Computed values

Compound; Space group; System; Theory; Remark; Result
interstitial B at the Σ11 (113)[1-10] symmetric tilt grain boundary in L12 Al3Sc; -; GB solute coverage = 0.9 atoms nm⁻²; DFT-r2SCAN; -; "shortest B-Al distance 2.18 Å; shortest B-Sc distance 2.72 Å; Bader charge of the B solute -3.70 e; expansion normal to the boundary, relative to the clean one -0.01 Å"
symmetric (101)[010] tilt GB in CuAl2 (θ phase) decorated with B interstitials; -; GB solute coverage = 1.08 atoms nm⁻²; DFT-r2SCAN; a lower structure of the clean boundary exists; "shortest B-Al distance 2.14 Å; shortest B-Cu distance 2.22 Å; expansion normal to the boundary, relative to the clean one 0.05 Å"
Al; Fm-3m; Ti-B pair (Ti on Al's site and interstitial B), 108-site supercell, 4.46 Å apart, sharing 1 host neighbour, B beside 6 Al; DFT-r2SCAN; -; shortest B-Al distance 2.12 Å
cubic Al1 Ni1; Pm-3m; bound B–vacancy pair, with the vacancy on the Ni site,, B adjacent to 8 Al and 6 Ni; DFT-r2SCAN; -; "shortest B-Al distance 2.43 Å; shortest B-Ni distance 2.90 Å; distance of B from the nearest ideal Ni site (a vacated one) 0.00 Å"
Ti2AlC; P63/mmc; B trapped at a vacancy of Al, B next to 4 Al and 4 Ti; DFT-r2SCAN; -; "shortest B-Al distance 2.50 Å; shortest B-Ti distance 2.66 Å; distance of B from the nearest ideal Al site (a vacated one) 0.67 Å"
TiAl3; I4/mmm; B migration by the interstitial mechanism, at the highest saddle for diffusion within the (001) plane, B next to 4 Al and 2 Ti; DFT-r2SCAN; -; "shortest B-Al distance 1.95 Å; shortest B-Ti distance 2.17 Å; distance of B from the nearest ideal Al site 1.42 Å; length of B's hop 2.41 Å"